Rb2Pb2Te3 (Pnma) / r2SCAN+rVV10 / density 5.72 g/cm^3 / E_compound − E_competing phases 25 meV per atom / cohesive energy of the solid 2.96 eV atom⁻¹
Mg2Al2Po5 (P-3m1) / r2SCAN+rVV10 / density 6.49 g/cm^3 / E_compound − E_competing phases 42 meV per atom / cohesive energy of the solid 3.04 eV atom⁻¹